Computed values

With harmonic transition-state theory on optB88-vdW//rev-vdW-DF2, we obtain for the splitting of surface-bound SiH3CH3 into adsorbed SiH2CH3 and one hydrogen adatom on the silicon-terminated (110) face of Mo3Si precovered with 7.4 bromine atoms per square nanometer (in-plane cell area 1.35 nm²) (remark: the same calculation in rev-vdW-DF2 missed its lab check on clean surfaces' barriers; the layer rearranges into a higher form than its reference, and a lower one may exist) a log10 of the forward rate constant in s⁻¹ (200 °C) of -0.8, a log10 of the forward rate constant in s⁻¹ (300 °C) of 1.2, a log10 of the forward rate constant in s⁻¹ (400 °C) of 2.6, a log10 of the backward rate constant in s⁻¹ (300 °C, per site at unit coverages) of 8.8 and a log10 of the reaction probability per collision from the gas (300 °C, if the layer doesn't block it) of -11.0.